| compound | symmetry | case | theory | result |
|---|---|---|---|---|
| rhodium gallium selenide RhGaSe3 | P21/m, #11 | two-dimensional (2D) nanosheet, N = 3 layers | TASK | CBM depth below vacuum 4.5 eV |
| Sn2Si6C7Ge | R3m | - | DFT-r2SCAN | density of states within about 0.4 eV of the Fermi energy 0.088 states/eV per atom |